Simulation summary

* Ba2AuN [R-3m]: DFT (PBEsol) shear modulus (Hill average) 18.28 GPa, Young's modulus (Hill average) 47.96 GPa, elastic constant C11 60.64 GPa, elastic constant C12 30.58 GPa, elastic constant C13 30.34 GPa